Simulation summary

Task: estimate the r2SCAN+U result for V5O12 in P21/c.
Answer: rigidity modulus 34 GPa and Young modulus 83 GPa

Q: What does r2SCAN give for parkerite-type Ni3Bi2S2?
A: The rigidity modulus is 19 GPa and the Young modulus is 53 GPa.

Task: estimate the r2SCAN result for dichromium phosphide (Cr2P) in #62.
Answer: rigidity modulus 80 GPa and Young modulus 189 GPa

Q: What does r2SCAN give for Ti3Mn2CuO in #44?
A: The rigidity modulus is 94 GPa and the Young modulus is 227 GPa.

Q: What does r2SCAN give for Cs2CoO3 in #64?
A: The rigidity modulus is 15 GPa and the Young modulus is 38 GPa.

Q: What does r2SCAN give for orthorhombic antiperovskite Ba3SiO?
A: The rigidity modulus is 22 GPa and the Young modulus is 56 GPa.

Q: What does PBEsol give for TiMoC2 in #194?
A: The rigidity modulus is 195 GPa and the Young modulus is 482 GPa.

Task: estimate the r2SCAN result for Y2ScZrO5N in #4.
Answer: rigidity modulus 79 GPa and Young modulus 207 GPa

Task: estimate the r2SCAN result for Mn3ReO8 in #164.
Answer: rigidity modulus 75 GPa and Young modulus 189 GPa

In the lab, TiNi (Pm-3m) shows a Young's modulus of 83 GPa (austenite). In the lab, TiNi (phase not stated) shows a shear modulus of 27 GPa (parent (austenite) phase).
Task: estimate the r2SCAN result for B2 titanium nickelide in #221.
Answer: rigidity modulus 34.5 GPa and Young modulus 97.2 GPa

Q: What does r2SCAN give for BeGeO3 in #63?
A: The rigidity modulus is 97 GPa and the Young modulus is 252 GPa.

Q: What does r2SCAN+rVV10 give for Fe2NiPdAl4 in #123?
A: The rigidity modulus is 86 GPa and the Young modulus is 218 GPa.

Q: What does r2SCAN give for ZrTi3CrMn3Fe4 in #6?
A: The rigidity modulus is 82 GPa and the Young modulus is 195 GPa.

Q: What does r2SCAN give for Cr5PdGa6 in #71?
A: The rigidity modulus is 36 GPa and the Young modulus is 96 GPa.

Q: What does r2SCAN give for ScZrTa3C5 in #107?
A: The rigidity modulus is 205 GPa and the Young modulus is 492 GPa.

Q: What does r2SCAN+rVV10 give for In2TeSe in Cm?
A: The rigidity modulus is 13 GPa and the Young modulus is 34 GPa.

Q: What does r2SCAN give for Ta3Nb2Ir15 in R-3m?
A: The rigidity modulus is 229 GPa and the Young modulus is 564 GPa.

Task: estimate the r2SCAN result for La2CoN3 in #71.
Answer: rigidity modulus 80 GPa and Young modulus 206 GPa

Q: What does PBEsol give for NbNiAs in #62?
A: The rigidity modulus is 83 GPa and the Young modulus is 220 GPa.

Q: What does r2SCAN give for o-lithium tetrahydridoborate?
A: The rigidity modulus is 5 GPa and the Young modulus is 14 GPa.

Task: estimate the r2SCAN result for BiPt2O4 in #88.
Answer: rigidity modulus 50 GPa and Young modulus 136 GPa

Task: estimate the r2SCAN+rVV10 result for SnSe5 in C2/m.
Answer: rigidity modulus 18 GPa and Young modulus 46 GPa

Q: What does r2SCAN+U give for CuNi9O10 in #2?
A: The rigidity modulus is 95 GPa and the Young modulus is 247 GPa.

Task: estimate the r2SCAN+U result for GaV2O4 in #8.
Answer: rigidity modulus 79 GPa and Young modulus 209 GPa

Q: What does r2SCAN give for Ti2WB2C2 in #187?
A: The rigidity modulus is 146.4 GPa and the Young modulus is 376 GPa.

Task: estimate the r2SCAN+U result for Fe6InRh5O18 in #162.
Answer: rigidity modulus 81 GPa and Young modulus 215 GPa

Task: estimate the r2SCAN result for Sc4AsTe3 in #65.
Answer: rigidity modulus 41 GPa and Young modulus 104 GPa

Task: estimate the PBEsol result for MoCr3H4 in #194.
Answer: rigidity modulus 162 GPa and Young modulus 404 GPa

Task: estimate the r2SCAN+rVV10 result for NiV6Te6 in #189.
Answer: rigidity modulus 44 GPa and Young modulus 110 GPa

Task: estimate the r2SCAN result for manganese distannide (MnSn2) in #140.
Answer: rigidity modulus 42 GPa and Young modulus 101 GPa

Q: What does r2SCAN give for Ir2SnGe in #59?
A: The rigidity modulus is 63 GPa and the Young modulus is 169 GPa.

Task: estimate the r2SCAN+U result for CoFe3In3SnO12 in #36.
Answer: rigidity modulus 72 GPa and Young modulus 189 GPa